formula  space group  method  second-order elastic constant C11 [GPa]  second-order elastic constant C12 [GPa]  second-order elastic constant C13 [GPa]  second-order elastic constant C33 [GPa]  second-order elastic constant C44 [GPa]  second-order elastic constant C66 [GPa]
Zr2MoGe2  P4/mbm  r2SCAN meta-GGA  252  156  99.4  251  122  101